According to r2SCANh, CuAlTeS in Cc has a static relative permittivity of 9.
According to DD-RSH-CAM with spin-orbit coupling, BaZnOSe in Cmcm has a calculated energy by which the lowest direct gap exceeds the band gap with the DD-RSH-CAM functional of 0.05 eV.
According to r2SCAN+rVV10, Ta<sub>13</sub>W<sub>3</sub> in Amm2 has an intermediate-to-maximum principal plasma frequency ratio of 0.97, a flat-surface solar absorptance of 34 %, a light transmittance τ<sub>v</sub> of a layer of thickness 10 nm under daylight illumination of 32 %, a plasmonic quality factor −ε<sub>1</sub>/ε<sub>2</sub> at 1064 nm of 3.16, a R at 1064 nm of 91 % and a reflectance difference between polarizations at 1064 nm of 2 points.
At the G₀W₀@r2SCAN, with spin-orbit coupling where it matters, averaged at 300 K, over all directions level, Ca<sub>3</sub>Ga<sub>3</sub>TaSi<sub>2</sub>O<sub>14</sub> (catangasite) in P321 shows an average hole effective mass (G0W0) of 2.50 mₑ.